Within HISS, a hydrogen interstitial adjacent to substitutional zirconium on the hafnium site in monoclinic hafnium dioxide (space group P2₁/c, #14) (spin-polarized, total moment 0 μB at charge state +1 and 1 μB at charge state 0) (remark: one charge is never the lowest (negative U); the host also self-traps holes; such values missed their lab check) is found to have a PL FWHM (0 K, hole capture, initial charge 0) of 0.56 eV.
A substitutional zinc atom adjacent to a substitutional platinum atom in c-elemental silicon (spin-polarized, total moment 0 μB at charge state 0 and 1 μB at charge state -1) was studied in DFT-HSE06 (remark: such values missed their lab check), where its PL FWHM (0 K, hole capture, initial charge -1) equals 0.09 eV.